Computed values

Calculations on HfTiSnS6 in Cm with DFT-LDA yield a mixing energy relative to HfSn2S6 and HfTi2S6 in the C2/m structure of 20.73 meV/atom and a directional harmonic mean hole mass ⟨1/m_h*⟩⁻¹ of 0.823 m0.